{"formula": "silicon dangling bond backed by one germanium, one oxygen and one silicon atom near the interface of HfO2/SiO2 on Si0.5Ge0.5(001) strained to the silicon lattice", "case": "0.4 Å into the Si0.5Ge0.5 from interface 4, the lower (001) face of Si0.5Ge0.5 against SiO2, total charge 0, reaction: Si• + H2O → Si-OH + H", "xc": "HISS", "remark": "one path at one site in one model; the molecule starts bonded to another atom; the released atom ends up bonded, not free; not checked against measurements", "forward energy barrier [eV]": 1.60, "EFS − EIS [eV]": -0.19}
{"formula": "O monovacancy near the interface of ZnO(11-20) capped with amorphous Al2O3", "case": "z = 0.5 Å into ZnO, with z = 0 at interface 1", "xc": "HISS", "remark": "one site in one model; the same calculation in HSE06 missed its lab check", "ε(+2/0) − E_VBM, ZnO [eV]": 2.74}
{"formula": "cubic Ir3Ta", "sg": "Pm-3m", "case": "brittle cleavage parallel to the (111) crystallographic plane, Cu₃Au-type, interplanar spacing 2.25 Å at the cut, Ir and Ta exposed on both fracture surfaces", "xc": "r2SCAN+rVV10 on r2SCAN geometries", "remark": "not checked against measurements", "relaxed W_sep (1×1 cell, total for the two surfaces) [J/m2]": 6.66, "sum of the unrelaxed surface energies of the two cleavage faces (γ1 + γ2) [J/m2]": 6.93, "σ_max of the rigid traction–separation curve (estimated at the r²SCAN peak position) [GPa]": 47.2}
{"formula": "Ti on Mo's site in free-standing monolayer MoS2 (2H) under 2% biaxial compression", "xc": "HSE06", "remark": "a lower bound, as the guest's own compounds aren't counted; not checked against measurements", "neutral defect formation energy under Mo-rich conditions, with μ_Ti referenced to hcp Ti [eV]": 0.25, "neutral defect formation energy under S-rich conditions, with μ_Ti referenced to hcp Ti [eV]": -2.63}
{"formula": "hexagonal Ti (titanium)", "sg": "P63/mmc", "case": "Zn diffusing interstitially", "xc": "RPBE on r2SCAN geometries", "remark": "the same calculation in r2SCAN missed its lab check", "height of the highest saddle point above the substitutional configuration of the diffusing atom [eV]": 2.76}
{"formula": "otherwise clean Ge(001)-(2×1) surface", "case": "reaction CH2* → CH* + H* (decomposition of an adsorbed fragment; the group's H moves to a surface Ge atom that is two bonds from its site) bridging the two atoms of one dimer (Ge and Ge), in-plane supercell area 2.56 nm²", "xc": "HSE06-D3(BJ)//r2SCAN+rVV10", "remark": "not checked against measurements; the initial surface has a lower form; the surface rearranged as it relaxed", "ΔE_rxn, product at the best site found [eV]": 0.77}
{"formula": "otherwise clean Si0.5Ge0.5(001)(2×1) of an unrelaxed epilayer lattice-locked to silicon, −2.0% biaxial strain", "case": "reaction SbH2* → SbH* + H* (decomposition of an adsorbed fragment; the group's H moves to a surface Si atom that is three or more bonds from its site, and its Sb atom bonds to a surface Ge atom that is two bonds from its site) at the two atoms of one dimer (Si-SbH2 and Si-H), in-plane supercell area 2.36 nm²", "xc": "r2SCAN+rVV10", "remark": "a bare dimer is flat rather than buckled in some state; its electronic state is in doubt; one random arrangement of the alloy", "zero-point correction to the activation barrier [eV]": -0.08}
{"formula": "wurtzite gallium nitride", "sg": "P63mc", "case": "B-Fe pair (BGa–FeGa), charge +1, spin 3, about C1 symmetry, nucleus: Ga with 4 N at 1.93 to 1.94 Å, 4.49 Å from the atom with the most spin", "xc": "HSE06", "remark": "a state with opposed spins is lower; not HSE06's ground state; the isotropic part lacks core polarization", "smallest-magnitude principal value of the ⁶⁹Ga hyperfine tensor [MHz]": -16.2, "middle principal value of A(⁶⁹Ga) by magnitude [MHz]": -16.6, "principal value of A(⁶⁹Ga) with the greatest magnitude [MHz]": -16.8}
{"formula": "fluorinated hexagonal (wurtzite) ZnO(10-10) with a surface F density of 11.9 nm⁻²", "case": "B atom (in B2H6; bonded to 4 H) of reacted B2H6 (rearranged), θ = 0.75 nm⁻²", "xc": "r2SCAN ΔSCF on r2SCAN+rVV10 geometries", "remark": "its lab check passed, but had no case like this; the surface is metastable, as it has a lower form; other products may be lower", "B 1s BE (vs. E_vac of the adsorbate-free surface, one-point calibration to experiment) [eV]": 194.85}
{"formula": "reaction Ni(CH2CHCH2)2* → Ni(CH2CHCH2)* + CH2CHCH2* on Ni-terminated δ-Ni2Si(100) (axes b < a < c) precovered with 2.9 CH2CHCH2 per nm²", "case": "slab cell with a surface area of 1.05 nm²", "xc": "harmonic transition-state theory on r2SCAN+rVV10//rev-vdW-DF2", "remark": "the same calculation in rev-vdW-DF2 missed its lab check on clean surfaces' barriers; the saddle has no imaginary mode on a rigid slab; may be too fast, as any rise to the separated fragments isn't counted", "lg(k_fwd/s⁻¹) at 200 °C": 5.1, "lg(k_fwd/s⁻¹) at 300 °C": 6.4, "lg(k_fwd/s⁻¹) at 400 °C": 7.4, "log10 of the reactive sticking coefficient at 300 °C, neglecting site blocking by the layer": -3.0}
{"formula": "zinc-blende GaSb", "sg": "F-43m", "case": "Na on Ga's site, charge -2, Na relaxed off the site, like an interstitial beside a vacancy, no free-carrier scattering, 1e20 defects/cm³", "xc": "PBEsol (partly with r2SCAN force constants) + T-matrix and Boltzmann transport", "remark": "the same calculation in r2SCAN missed its lab check on dopants that give free carriers; the defect's scattering is probably a little low; from a small supercell, whose images affect the defect strongly; the host's gap nearly or wholly closes in this functional", "relative reduction in κph (300 K) [%]": 68, "increase in inverse thermal conductivity at room temperature [m K/kW]": 71}
{"formula": "a single O adatom on bare TiC(100)", "xc": "RPBE", "remark": "not checked against measurements", "atomic adsorption energy with respect to the isolated atom (negative means binding) [eV]": -4.983}
{"formula": "Sc2O3 in the amorphous state", "case": "reaction Sc-O + HF → Sc-F + H-O of one molecule with one Sc-O bond, for one 2.04 Å Sc–O linkage taken as typical, its attacked Sc having 5 bonds to O and its outgoing O bridging 4 Sc at 88°, 89° and 134° to the linkage", "xc": "r2SCAN+rVV10", "remark": "a learned potential made the glass; other bonds change too; the molecule falls apart with no barrier; the attacked bond doesn't fully break", "ZPE(products) − ZPE(free reactant molecule) − ZPE(empty glass) [eV]": 0.12}
{"formula": "gaseous Sb(NMe2)3", "case": "name: tris(dimethylamido)antimony", "xc": "CCSD(T)//ωB97X-D3(BJ)", "remark": "not checked against measurements", "vertical ionisation energy (VIE) [eV]": 7.54, "adiabatic IP [eV]": 7.18}
{"formula": "amorphous In-Zn oxide (In:Zn = 1:2)", "case": "O atom (bonded to 2 In and 2 Zn; 3.84 Å from the defect) at interstitial H (charge +1; as a hydroxyl; nearest metals In at 2.5 Å, In at 2.5 Å, In at 2.6 Å, In at 2.7 Å and In at 3.5 Å)", "xc": "LAK on r2SCAN geometries", "remark": "such values missed their lab check; a learned potential made the glass; includes a lasting rearrangement of the glass", "¹⁷O quadrupolar coupling constant C_Q [MHz]": 2.06}
{"formula": "bare anatase TiO2(101)", "case": "ordered monolayer of the phosphonic acid C11H26NO3P (R-PO(OH)2 → RPO3H* + H*, R = 11-aminoundecyl, H* on a surface anion), 5.17 molecules per nm², 2 per cell", "xc": "rev-vdW-DF2", "remark": "this kind of calculation missed its lab check; protons moved, so the layer isn't quite the equation's product", "coating thickness t (highest atom of the surface before coating to highest atom of the monolayer, H ignored) [angstrom]": 16.5}